{"formula": "Ti2CN (10-10)", "sg": "R-3m", "case": "t_film = 5.2 Å", "xc": "DFT (LDA)", "calculated energy gap [eV]": 0.00}
{"formula": "Mg5Zn2O7 (001)", "sg": "C2/m", "case": "t_film = 13.2 Å", "xc": "DFT-PBE", "VBM depth below vacuum [eV]": 4.46}